Simulation summary

formula, symmetry, case, theory, remark, result
Ta3NbHf2C6, P3m1, -, HISS, -, density of states N(E) averaged over approximately E_F ± 0.4 eV 0.218 states/eV per atom
Cu2FeBr4, #121, -, LDA, -, density of states N(E) averaged over approximately E_F ± 0.4 eV 0.487 states/eV per atom; maximum atom-resolved spin moment 3.228 μB
ordered LaW2Si0.5Ge1.5C, #107, +0.8% uniaxial strain along [110], r2SCAN, -, density of states N(E) averaged over approximately E_F ± 0.4 eV 0.403 states/eV per atom; elastic strain energy 1.241 meV/atom; uniaxial stress (tension positive) 2.977 GPa
In4PAs3, C2/m, -, PBEsol, -, density of states N(E) averaged over approximately E_F ± 0.4 eV 0.488 states/eV per atom; Voigt–Reuss–Hill shear modulus 31.07 GPa; VRH Young's modulus 81.78 GPa; Poisson's ratio ν_H in the Hill approximation 0.316; v_L (polycrystal) 4.138 km s⁻¹; transverse acoustic velocity v_T in polycrystalline form 2.146 km s⁻¹
HfTaN, #129, -, optB86b-vdW, -, density of states N(E) averaged over approximately E_F ± 0.4 eV 0.461 states/eV per atom
Pt3AuAl8, #221, -, rMS-RPBEl, -, density of states N(E) averaged over approximately E_F ± 0.4 eV 0.363 states/eV per atom
Ti4Co7Ni, #10, -, optB88-vdW, -, density of states N(E) averaged over approximately E_F ± 0.4 eV 1.438 states/eV per atom
HfZr2Ga3Al6, #69, -, HISS, -, density of states N(E) averaged over approximately E_F ± 0.4 eV 0.236 states/eV per atom; formation energy referenced to the I4/mmm phases of HfGaAl2 and ZrGaAl2 -0.093 meV/atom
Ir6Cu3MgZn2, #35, -, HSE06, -, density of states N(E) averaged over approximately E_F ± 0.4 eV 0.507 states/eV per atom; formation energy referenced to the P4mm phases of Ir2CuZn and Ir2CuMg -9.501 meV/atom
MgTa3B8, #191, -, HSE06, -, density of states N(E) averaged over approximately E_F ± 0.4 eV 0.206 states/eV per atom; Voigt–Reuss–Hill shear modulus 208.6 GPa; VRH Young's modulus 491.2 GPa; C11 623.9 GPa; C12 86.11 GPa; C13 117.5 GPa
TaNi2Al3, #123, -, HSE06, -, density of states N(E) averaged over approximately E_F ± 0.4 eV 0.281 states/eV per atom
La4GePTe2, #10, -, r2SCAN, -, density of states N(E) averaged over approximately E_F ± 0.4 eV 0.327 states/eV per atom
ZrSi, #63, -, HSEsol, -, density of states N(E) averaged over approximately E_F ± 0.4 eV 0.310 states/eV per atom
La6AsP3Se2, #5, "+2.4% biaxial strain in the (100) plane, other dimensions held", r2SCAN, -, density of states N(E) averaged over approximately E_F ± 0.4 eV 0.357 states/eV per atom; elastic strain energy 16.47 meV/atom; direction-averaged in-plane stress σ_ip (positive for tension) 3.683 GPa
Y2Sc, #63, on the lattice of La2Sc, PBEsol, -, density of states N(E) averaged over approximately E_F ± 0.4 eV 1.814 states/eV per atom; Drude plasma energy ħω_p averaged over directions 3.281 eV; orientationally averaged ρλ figure of merit 11.46 10⁻¹⁶ Ω m²
ordered CaCdSi0.25Ge0.75, #107, -, MS0, doubtful, density of states N(E) averaged over approximately E_F ± 0.4 eV 0.208 states/eV per atom
In3Sn2PbSb3, R3, -, r2SCAN-L, -, density of states N(E) averaged over approximately E_F ± 0.4 eV 0.391 states/eV per atom; formation energy referenced to the P3m1 phases of InSnSb and InPbSb 3.792 meV/atom
Cd5Sn3Se8, #166, -3% biaxial strain in the (0001) plane, LDA, -, density of states N(E) averaged over approximately E_F ± 0.4 eV 0.147 states/eV per atom; elastic strain energy 13.44 meV/atom; direction-averaged in-plane stress σ_ip (positive for tension) -3.150 GPa
CrS2, #164, -, LDA, -, density of states N(E) averaged over approximately E_F ± 0.4 eV 0.666 states/eV per atom; spin polarisation in the vicinity of the Fermi level 79.24 %; maximum atom-resolved spin moment 2.385 μB
IrRhPt10, #139, at 4.5 GPa, optB86b-vdW, -, density of states N(E) averaged over approximately E_F ± 0.4 eV 1.482 states/eV per atom
In3GaAsN2Sb, Cm, -, PBEsol, -, density of states N(E) averaged over approximately E_F ± 0.4 eV 0.172 states/eV per atom
TiNi3, #69, -, r2SCAN, -, density of states N(E) averaged over approximately E_F ± 0.4 eV 0.894 states/eV per atom; max. Γ phonon freq. (computed cell) 280.1 1/cm
Mo2Sn2PtS10, P-3m1, -, TM, -, density of states N(E) averaged over approximately E_F ± 0.4 eV 0.278 states/eV per atom; spin polarisation in the vicinity of the Fermi level -2.62 %; maximum atom-resolved spin moment 0.108 μB
ordered Co2NiAl0.5In2.5, #139, -, vdW-DF-cx, -, density of states N(E) averaged over approximately E_F ± 0.4 eV 0.724 states/eV per atom
Sr2AgAuPSb, #8, -, r2SCAN+D4, doubtful, density of states N(E) averaged over approximately E_F ± 0.4 eV 0.103 states/eV per atom
V2Zn3, #2, -, PBEsol, -, density of states N(E) averaged over approximately E_F ± 0.4 eV 0.708 states/eV per atom; spin polarisation in the vicinity of the Fermi level -2.55 %; max. Γ phonon freq. (computed cell) 283.1 1/cm; maximum atom-resolved spin moment 0.215 μB
MnIn12, Im-3, -, AM05, -, density of states N(E) averaged over approximately E_F ± 0.4 eV 0.502 states/eV per atom; spin polarisation in the vicinity of the Fermi level -15.88 %; maximum atom-resolved spin moment 3.493 μB
Ca2Pt2Ga, #12, -, HSE06, -, density of states N(E) averaged over approximately E_F ± 0.4 eV 0.344 states/eV per atom
HfNb2V3N6, P312, -, WC, doubtful, density of states N(E) averaged over approximately E_F ± 0.4 eV 0.415 states/eV per atom; spin polarisation in the vicinity of the Fermi level -4.48 %; maximum atom-resolved spin moment 0.785 μB
ordered ZnCuAs0.75P0.25, #107, -, r2SCAN, -, density of states N(E) averaged over approximately E_F ± 0.4 eV 0.226 states/eV per atom
ordered Pd3In1.5Ga0.5Hf, #65, -, LDA, -, density of states N(E) averaged over approximately E_F ± 0.4 eV 0.388 states/eV per atom
Ti2CuAg3, #187, -, HISS, -, density of states N(E) averaged over approximately E_F ± 0.4 eV 0.569 states/eV per atom; max. Γ phonon freq. (computed cell) 237.2 1/cm; formation energy referenced to the P6/mmm phases of TiCu2 and TiAg2 29.21 meV/atom